Computed values

r2SCAN + spin-orbit coupling gives C7H13Cl2Mo2NO6 (P-1) a valence spin splitting of 0.00 meV, a valence spin splitting coefficient α of 0.00 eV Å, a conduction spin splitting of 0.00 meV and a conduction spin splitting coefficient α of 0.00 eV Å.
r2SCAN + spin-orbit coupling gives tetragonal KTl(HF2)2 (I422, no. 97) a valence spin splitting of 0.00 meV, a conduction spin splitting of 36 meV and a conduction spin splitting coefficient α of 0.28 eV Å.
r2SCAN + spin-orbit coupling gives monoclinic K2Zn3(SeO3)4 (C2/c, no. 15) a valence spin splitting of 0.00 meV, a valence spin splitting coefficient α of 0.00 eV Å, a conduction spin splitting of 0.00 meV and a conduction spin splitting coefficient α of 0.00 eV Å.
r2SCAN + spin-orbit coupling gives Sr4Ta2O9 (P21/c) a valence spin splitting of 0.00 meV, a valence spin splitting coefficient α of 0.00 eV Å, a conduction spin splitting of 0.00 meV and a conduction spin splitting coefficient α of 0.00 eV Å.
r2SCAN + spin-orbit coupling predicts that Cs2HfBr4F2 (I4/mmm) has a valence spin splitting of 0.00 meV, a valence spin splitting coefficient α of 0.00 eV Å, a conduction spin splitting of 0.00 meV and a conduction spin splitting coefficient α of 0.00 eV Å.
r2SCAN + spin-orbit coupling predicts that orthorhombic lithium metagermanate (Cmc21, no. 36) has a valence spin splitting of 0.00 meV and a conduction spin splitting of 0.00 meV.
r2SCAN + spin-orbit coupling gives cubic RhSBr (F-43m, no. 216) a valence spin splitting of 0.00 meV and a conduction spin splitting of 0.00 meV.
r2SCAN + spin-orbit coupling gives alpha-LiFeO2-type lithium indium oxide a valence spin splitting of 0.00 meV, a valence spin splitting coefficient α of 0.00 eV Å, a conduction spin splitting of 0.00 meV and a conduction spin splitting coefficient α of 0.00 eV Å.